Calculated properties

## W3Mo [P-1]
GGA-PBE results
remark: doubtful: it includes the strain energy of another functional's geometry
E − E(P2/m ordering): -1.151 meV per atom

## ordered Ta₀.₅Nb₀.₅W [C2/m, No. 12], C2/m atomic arrangement with 44% mixed pairs
WC results
remark: doubtful: it includes the strain energy of another functional's geometry
E − E(P2/m ordering): -1.842 meV per atom

## BiSbTe₃ [Cm, No. 8]
PBEsol+D3 results
remark: doubtful: it includes the strain energy of another functional's geometry
E − E(P2/m ordering): 0.527 meV per atom

## C₄Hf₂NbTa [Cmmm, No. 65]
WC results
remark: doubtful: it includes the strain energy of another functional's geometry
E − E(P2/m ordering): 18.35 meV per atom

## Hf2VN3 [C2/m]
PET-OMat-S (machine-learned potential) results
E − E(P2/m ordering): -0.636 meV per atom

## ordered SnS₁.₅Se₀.₅ [P2₁/m, No. 11]
HSEsol results
remark: doubtful: it includes the strain energy of another functional's geometry
E − E(P2/m ordering): -1.050 meV per atom

## NbO₅Ta [Cm, No. 8]
GGA-PBE results
remark: doubtful: it includes the strain energy of another functional's geometry
E − E(P2/m ordering): -0.463 meV per atom

## Al₂InN₄Sc [Imma, No. 74], Imma atomic arrangement with 62% mixed pairs
LDA results
remark: doubtful: it includes the strain energy of another functional's geometry
E − E(P2/m ordering): 63.98 meV per atom